Computed values

SrCa₄Mg (P4/mmm) was studied in PBEsol+SOC, where its calculated band-gap energy equals 0.00 eV.

Sr3Fe2PbO9 (P-3m1) was studied in PBEsol+DMFT, where its calculated band-gap energy equals 0.00 eV.

Within DFT-HSE06, TiSnPtTe₆ (Cm) (-3.6% biaxial strain in the (010) plane) is found to have a calculated band-gap energy of 0.00 eV.

RbKH₂I₄ (I422) (I422 order with 33% unlike pairs) was studied in DFT-r2SCAN, where its calculated band-gap energy equals 4.23 eV.

VMoFe₂As₄ (Pm) was studied in HISS, where its calculated band-gap energy equals 0.00 eV.

Mn4HgGaC2 (P-6m2) (no spin) was studied in WC, where its calculated band-gap energy equals 0.00 eV.

BaPbAu2As2 (P-3m1) (-0.8% biaxial strain in the (11-20) plane) was studied in DFT-HSE06, where its calculated band-gap energy equals 0.00 eV.

TlGaF₆ (R3̄) was studied in GW (G₀W₀@HSE06), where its calculated band-gap energy equals 6.86 eV.

Within HSE06@PBE, Mo2SSe3 (P3m1) (-1.5% biaxial strain in the (0001) plane) is found to have a calculated band-gap energy of 1.29 eV.

Within DFT-HSE06, Ga₃In₄As₄Sb₃ (R3m) (-2% biaxial strain in the (0001) plane) is found to have a calculated band-gap energy of 0.50 eV.

Within DFT-PBEsol, PtPdCu3 (Imm2) (on the lattice of PtPdNi3) is found to have a calculated band-gap energy of 0.00 eV.

Within DFT-HSE06, americium monoantimonide (R3̄m) is found to have a calculated band-gap energy of 0.00 eV.

MgTiSi₂O₇ (C2) was studied in DFT-HSE06, where its calculated band-gap energy equals 5.03 eV.

Sn₂In₂Te₅ (P3m1) (P3m1 order with 21% unlike pairs) was studied in DFT-HSE06, where its calculated band-gap energy equals 0.00 eV.

Within DFT-HSE06, Nb6AlGa (Pm-3) (on the lattice of Nb6AlSn) is found to have a calculated band-gap energy of 0.00 eV.

Within DFT-PBEsol, Ag₂YGaGeO₆ (C2) is found to have a calculated band-gap energy of 1.27 eV.